Crystal & Space group & Functional & Atomic volume [Å³ per atom] \\
\hline
tetragonal Al$_3$Ni$_2$ & #139 & SCAN+rVV10 & 12 \\